Within r2SCAN-D4/SMD//B3LYP-D4, the Si(OH)3-OGe(OH)3 + HF + H3O⁺ reaction (aqueous, Si-O cleavage, SiGe oxide cluster model) (associative reaction path, 1 M etchant as a preformed complex, 3 added explicit waters) (remark: this method missed its lab check; the change with temperature is unreliable) is found to have a log10 of the Eyring rate per bond in s⁻¹ (80 °C, 1 mol/L of preassociated etchant) of 3.5.
Within PBE0-D3(BJ)/SMD//B3LYP-D4, Si–Si bond rupture by NH3 in an aqueous medium for silicon modeled as SiH3-SiH3 (extra explicit H2O: 3, etchant: 1 mol/L, pathway: direct, no adduct) (remark: this method missed its lab check; the change with temperature is unreliable) is found to have a log10 of the Eyring rate per bond in s⁻¹ (80 °C, 1 mol/L of etchant) of -9.6.
Within r2SCAN-D4/SMD//B3LYP-D4, Ge–Si bond cleavage in Ge(SiH3)(OH)2-SiH3 (a cluster model of SiGe) by F⁻ in aqueous solution (1 further explicit water, etchant at 1 mol/L, associative path) (remark: this method missed its lab check; the change with temperature is unreliable; with so few waters the separated reactants lie too high, so the etchant seems too reactive; ωB97M-V's barriers for Ge and SiGe are far above those from measured etch rates) is found to have a log10 of the Eyring rate per bond in s⁻¹ (80 °C, 1 mol/L of etchant) of -0.1.
Within LC-ωPBE-D3(BJ)/SMD//B3LYP-D4, the aqueous cleavage of the Si-O bond of Si(OH)3-OH by HF with HCl (associative reaction path, 1 M etchant as a preformed complex, 3 added explicit waters) (remark: this method missed its lab check; the change with temperature is unreliable) is found to have a log10 of the Eyring rate per bond in s⁻¹ (80 °C, 1 mol/L of preassociated etchant) of 2.3.
Within r2SCAN-D4/SMD//B3LYP-D4, Ta-O cleavage by aqueous acetic acid in a TaO(OH)2-OTaO(OH)2 cluster representing Ta2O5 (3 extra explicit H2O, [etchant] = 1 M, incoming ligand coordinates to the metal first) (remark: this method missed its lab check; the change with temperature is unreliable; the metal has fewer neighbors than in many solids, so may react far more easily than its film; the metal may hold too few waters; ωB97M-V's barriers on metals are below measured ones; forms with a further bridge, which can be much lower, were left out) is found to have a log10 of the Eyring rate per bond in s⁻¹ (80 °C, 1 mol/L of etchant) of 1.9.
Within PBE0-D3(BJ)/SMD//B3LYP-D4, Si–Ge bond cleavage in SiH2(GeH3)-GeH3 (SiGe cluster model) by two HF molecules in aqueous solution (extra explicit H2O: 3, etchant: 1 mol/L, preassociated, pathway: direct, no adduct) (remark: this method missed its lab check; the change with temperature is unreliable; ωB97M-V's barriers for Ge and SiGe are far above those from measured etch rates) is found to have a log10 of the Eyring rate per bond in s⁻¹ (80 °C, 1 mol/L of preassociated etchant) of -5.6.
aqueous acid attack by H3O⁺ on cluster-modeled SiCN (Si(CH3)(OH)2-NHSiH3) with hydrolytic Si-N bond rupture (associative pathway, 3 additional explicit waters, etchant concentration 1 mol/L) was studied in r2SCAN-D4/SMD//B3LYP-D4 (remark: this method missed its lab check; the change with temperature is unreliable; ωB97M-V's Si-N barriers are far below those from measured etch rates), where its log10 of the Eyring rate per bond in s⁻¹ (80 °C, 1 mol/L of etchant) equals 5.0 and its log10 of the Eyring rate per bond in s⁻¹ (160 °C, 1 mol/L of etchant) equals 4.5.
the aqueous cleavage of the Si-Si bond of SiH-Si at a corner of a ten-atom cage cut from silicon and capped with H, as on a (111) face (a cluster model of silicon) by F⁻ (3 further explicit waters, etchant at 1 mol/L, associative path) was studied in r2SCAN-D4/SMD//B3LYP-D4 (remark: this method missed its lab check; the change with temperature is unreliable), where its log10 of the Eyring rate per bond in s⁻¹ (80 °C, 1 mol/L of etchant) equals -4.9.
Within PBE0-D3(BJ)/SMD//B3LYP-D4, the aqueous-phase oxidation of Ge(OH)2F-SiH3 (a cluster representing SiGe) at the Ge-Si bond by the HO2⁻ ion (3 more waters included explicitly, 1 mol dm⁻³ etchant, oxidation proceeds stepwise) (remark: this method missed its lab check; the change with temperature is unreliable; ωB97M-V's barriers for Ge and SiGe are far above those from measured etch rates) is found to have a log10 of the Eyring rate per bond in s⁻¹ (80 °C, 1 mol/L of etchant) of 3.2.
the aqueous cleavage of the Ge-O bond of Ge(OH)F2-OGe(OH)3 (a cluster model of GeO2) by H3PO4 (3 further explicit waters, etchant at 1 mol/L, associative path) was studied in LC-ωPBE-D3(BJ)/SMD//B3LYP-D4 (remark: this method missed its lab check; the change with temperature is unreliable), where its log10 of the Eyring rate per bond in s⁻¹ (80 °C, 1 mol/L of etchant) equals 7.6 and its log10 of the Eyring rate per bond in s⁻¹ (160 °C, 1 mol/L of etchant) equals 7.4.
Within LC-ωPBE-D3(BJ)/SMD//B3LYP-D4, the aqueous cleavage of the B-O bond of BF2-OSi(OH)3 (a cluster model of borosilicate glass) by HF2⁻ (3 further explicit waters, etchant at 1 mol/L, associative path) (remark: this method missed its lab check; the change with temperature is unreliable; rough, as its top isn't a saddle; a lower path may exist) is found to have a log10 of the Eyring rate per bond in s⁻¹ (80 °C, 1 mol/L of etchant) of -3.8.
the aqueous cleavage of the Si-Si bond of Si(SiH3)2(OH)-SiH3 (a cluster model of silicon) by H2F3⁻ (3 further explicit waters, etchant at 1 mol/L, associative path) was studied in ωB97M-V/C-PCM//B3LYP-D4 (remark: this method missed its lab check; the change with temperature is unreliable), where its log10 of the Eyring rate per bond in s⁻¹ (80 °C, 1 mol/L of etchant) equals -0.9.